Computed values

At the MACE-MPA-0 (machine-learned potential) level, HfCo₂Cu (space group P4/mmm, tetragonal) shows an atomic volume of 13.2 Å^3/atom.

According to DFT (LDA), ordered AlP₀.₄As₀.₄Sb₀.₂ (space group I-4m2, tetragonal) has an electron effective mass of 0.36 m₀.

According to PBEsol+D3(BJ), CaGa₂Bi₂O₇ (space group R32, rhombohedral) has a hole conductivity effective mass (directional harmonic mean) of 2.813 m₀.

According to PET-OMAD-S (machine-learned potential), ordered CuIn₀.₅Al₀.₅O₂ (space group P2/m, monoclinic) has a wavenumber of the lowest-lying optical phonon at the Brillouin zone centre (negative if imaginary) of 38.47 cm^-1.

According to PBE0, Cd3Se2Te (space group P3m1) (+3% biaxial strain in the (0001) plane) has a wavenumber of the lowest-lying optical phonon at the Brillouin zone centre (negative if imaginary) of 21.44 cm^-1.

At the hybrid DFT (HSE06) level, ordered InP₀.₄As₀.₄Sb₀.₂ (space group Cm, monoclinic) (+1.6% strain along the [100] axis, no transverse cell relaxation) shows a computed band gap of 0.31 eV.

According to PBEsol+U, Nd3SnN (space group Pm-3m) has a DOS near E_F (about ±0.2 eV) of 0.636 states/eV per atom, a spin polarization near the Fermi level of 32.42 % and a largest local spin magnetic moment μ_spin of 2.970 μB.

At the TM level, ordered Hf₀.₂₅Ti₀.₂₅Zr₁.₅Pd (space group I4mm, tetragonal) shows a DOS near E_F (about ±0.4 eV) of 0.745 states/eV per atom and a mixing energy relative to HfZr₃Pd₂ and TiZr₃Pd₂ in the P4mm structure of 3.659 meV per atom.